First-principles data

Compound	Space group	Theory	Result
Ba2Zn4GeSi3	P-4m2	r²SCAN	electrons per atom (filled shells, Ba 5p) 6.0; band centre from the Fermi level (filled shells, Ba 5p) -13.36 eV; electrons per atom (filled shells, Zn 3d) 10; band centre from the Fermi level (filled shells, Zn 3d) -7.50 eV; electrons per atom (filled shells, Ge 4s) 1.7; band centre from the Fermi level (filled shells, Ge 4s) -8.22 eV
CaPdCd	Pnma	r²SCAN	electrons per atom (filled shells, Pd 4d) 9.7; band centre from the Fermi level (filled shells, Pd 4d) -2.86 eV; electrons per atom (filled shells, Cd 4d) 10; band centre from the Fermi level (filled shells, Cd 4d) -9.03 eV
Ca5FeMn7O24Sr3	Cm, #8	r2SCAN+U	electrons per atom (filled shells, Mn 3d) 4.8; band centre from the Fermi level (filled shells, Mn 3d) -4.26 eV; electrons per atom (filled shells, Fe 3d) 5.6; band centre from the Fermi level (filled shells, Fe 3d) -5.80 eV; electrons per atom (filled shells, O 2p) 5.1; band centre from the Fermi level (filled shells, O 2p) -2.58 eV
Ge4La2PtRu3	P-4m2, #115	r²SCAN	electrons per atom (filled shells, La 5d) 2.1; band centre from the Fermi level (filled shells, La 5d) -2.77 eV; electrons per atom (filled shells, La 4f) 0.2; band centre from the Fermi level (filled shells, La 4f) -1.98 eV; electrons per atom (filled shells, Ru 4d) 7.4; band centre from the Fermi level (filled shells, Ru 4d) -2.35 eV
NbTa3Ti	C2/m, #12	r²SCAN	electrons per atom (filled shells, Ti 3d) 2.8; band centre from the Fermi level (filled shells, Ti 3d) -1.28 eV; electrons per atom (filled shells, Ta 5d) 4.0; band centre from the Fermi level (filled shells, Ta 5d) -1.66 eV; electrons per atom (filled shells, Nb 4d) 4.4; band centre from the Fermi level (filled shells, Nb 4d) -1.68 eV
ordered Ag3In0.8Ga0.2	P4/mmm, #123	r²SCAN	electrons per atom (filled shells, Ga 4s) 1.5; band centre from the Fermi level (filled shells, Ga 4s) -6.33 eV; electrons per atom (filled shells, Ga 4p) 2.5; band centre from the Fermi level (filled shells, Ga 4p) -3.31 eV
RbIn2NpCl6	R3	r2SCAN+U	electrons per atom (filled shells, Np 5f) 4.2; band centre from the valence band top (filled shells, Np 5f) -0.26 eV; electrons per atom (filled shells, Cl 3p) 5.5; band centre from the valence band top (filled shells, Cl 3p) -3.12 eV
Al2Sc13	P-1, #2	r²SCAN	electrons per atom (filled shells, Sc 3d) 1.9; band centre from the Fermi level (filled shells, Sc 3d) -0.88 eV; electrons per atom (filled shells, Al 3p) 2.8; band centre from the Fermi level (filled shells, Al 3p) -1.91 eV
ScY2	Cm, #8	r²SCAN	electrons per atom (filled shells, Y 4d) 2.1; band centre from the Fermi level (filled shells, Y 4d) -1.03 eV; electrons per atom (filled shells, Sc 3d) 1.7; band centre from the Fermi level (filled shells, Sc 3d) -0.84 eV
La2IrAl8	P4/mmm	r²SCAN	electrons per atom (filled shells, La 5d) 2.9; band centre from the Fermi level (filled shells, La 5d) -2.41 eV; electrons per atom (filled shells, La 4f) 0.1; band centre from the Fermi level (filled shells, La 4f) -1.55 eV; electrons per atom (filled shells, Ir 5d) 8.2; band centre from the Fermi level (filled shells, Ir 5d) -3.50 eV
RbSrIrCl6	P312	r2SCAN+rVV10	electrons per atom (filled shells, Rb 4p) 6.0; band centre from the valence band top (filled shells, Rb 4p) -9.92 eV; electrons per atom (filled shells, Ir 5d) 7.4; band centre from the valence band top (filled shells, Ir 5d) -2.04 eV; electrons per atom (filled shells, Cl 3p) 5.5; band centre from the valence band top (filled shells, Cl 3p) -2.88 eV
InRhTb	P-62m, #189	r²SCAN	electrons per atom (filled shells, In 5p) 2.1; band centre from the Fermi level (filled shells, In 5p) -2.60 eV
Ac2I3N	C2/m, #12	r2SCAN+rVV10	electrons per atom (filled shells, Ac 6d) 1.6; band centre from the valence band top (filled shells, Ac 6d) -2.09 eV; electrons per atom (filled shells, Ac 5f) 0.4; band centre from the valence band top (filled shells, Ac 5f) -1.90 eV; electrons per atom (filled shells, N 2p) 3.9; band centre from the valence band top (filled shells, N 2p) -0.71 eV
Co3GaLa2	Fmmm, #69	r²SCAN	electrons per atom (filled shells, Ga 4s) 1.3; band centre from the Fermi level (filled shells, Ga 4s) -6.47 eV; electrons per atom (filled shells, Ga 4p) 2.3; band centre from the Fermi level (filled shells, Ga 4p) -2.20 eV
Ge2PdPtSr	I-4m2, #119	r²SCAN	electrons per atom (filled shells, Ge 4p) 3.0; band centre from the Fermi level (filled shells, Ge 4p) -3.45 eV
Sr3Al2Ge3	Cmcm	r²SCAN	electrons per atom (filled shells, Al 3p) 2.1; band centre from the Fermi level (filled shells, Al 3p) -3.88 eV; electrons per atom (filled shells, Ge 4s) 1.5; band centre from the Fermi level (filled shells, Ge 4s) -8.26 eV; electrons per atom (filled shells, Ge 4p) 3.6; band centre from the Fermi level (filled shells, Ge 4p) -2.25 eV